Simulation summary

half-Heusler MgPdSb / DFT-PBEsol / DOS near EF (about ±0.4 eV): 0.393 states/eV per atom
Au (Fm-3m) / WC / DOS near EF (about ±0.4 eV): 0.305 states/eV per atom
CrMo (Pm-3m) / DFT-PBE / DOS near EF (about ±0.4 eV): 0.721 states/eV per atom / alloy formation energy referenced to the Im-3m phases of chromium and molybdenum: 52.29 meV atom⁻¹
Cu (Fm-3m) / DFT-PBEsol / DOS near EF (about ±0.4 eV): 0.326 states/eV per atom / G_Hill: 59.15 GPa / Young's modulus (Voigt–Reuss–Hill average): 158.5 GPa / C11: 205.7 GPa / C12: 145.2 GPa / C44: 92.53 GPa [measured: shear modulus 47 GPa (298 K), Young's modulus 120 GPa (hard drawn), C11 170.2 GPa (single crystal), C12 123 GPa (fcc, single crystal, 298 K), C44 75.1 GPa (A1, single crystal, 298 K, adiabatic)]
Lu3TiN4 (Pm-3m) / DFT-PBEsol (remark: doubtful) / DOS near EF (about ±0.4 eV): 0.182 states/eV per atom
LaZn (R-3m) / DFT-PBEsol / DOS near EF (about ±0.4 eV): 0.936 states/eV per atom
ZrNbC2 (P4/mmm), 1 + 1 superlattice / DFT-r2SCAN / DOS near EF (about ±0.4 eV): 0.292 states/eV per atom / intraband plasma frequency ωp (isotropic average): 6.019 eV / in-plane Drude plasma frequency: 5.802 eV / intraband plasma energy for polarisation parallel to the c axis: 6.431 eV / (ρλ)_avg over directions: 10.34 10⁻¹⁶ Ω m² / basal-plane ρλ: 10.99 10⁻¹⁶ Ω m²
ordered Hf0.25Ti0.75 (Pm-3m) / DFT-PBEsol / DOS near EF (about ±0.4 eV): 1.588 states/eV per atom / highest Gamma-point phonon wavenumber of the calculated cell: 207.7 1/cm / alloy formation energy referenced to the Fm-3m phases of hafnium and titanium: 21.67 meV atom⁻¹
NbW (Pm-3m), periodic 1/1 multilayer / DFT-PBE / DOS near EF (about ±0.4 eV): 0.623 states/eV per atom / intraband plasma frequency ωp (isotropic average): 8.337 eV / (ρλ)_avg over directions: 6.694 10⁻¹⁶ Ω m²
LiLa (P4/mmm) / DFT-PBE / DOS near EF (about ±0.4 eV): 1.432 states/eV per atom / G_Hill: 10.80 GPa / Young's modulus (Voigt–Reuss–Hill average): 27.96 GPa / Voigt-Reuss-Hill Poisson ratio ν_VRH: 0.295 / longitudinal sound velocity vl (polycrystalline): 3.000 km/s / transverse acoustic velocity vT in polycrystalline form: 1.619 km/s
Sc3Rh2Au (P-3m1) / LDA (VWN) / DOS near EF (about ±0.4 eV): 0.641 states/eV per atom
alpha-tantalum hemicarbide / DFT (LDA) / DOS near EF (about ±0.4 eV): 0.301 states/eV per atom
Sc3PbSe4 (Pm-3m) / DFT-PBEsol / DOS near EF (about ±0.4 eV): 0.614 states/eV per atom / G_Hill: 36.81 GPa / Young's modulus (Voigt–Reuss–Hill average): 95.28 GPa / highest Gamma-point phonon wavenumber of the calculated cell: 189.8 1/cm / E_mix (ref. ScSe and PbSe, both Fm-3m): 169.4 meV atom⁻¹ / Voigt-Reuss-Hill Poisson ratio ν_VRH: 0.294
theta-tantalum mononitride / rSCAN / DOS near EF (about ±0.4 eV): 0.041 states/eV per atom
BiH3 (Pm-3m) / DFT-PBEsol / DOS near EF (about ±0.4 eV): 0.091 states/eV per atom
delta-titanium mononitride / DFT-PBEsol / DOS near EF (about ±0.4 eV): 0.402 states/eV per atom / intraband plasma frequency ωp (isotropic average): 7.925 eV / (ρλ)_avg over directions: 5.929 10⁻¹⁶ Ω m² [measured: plasma energy 7 eV]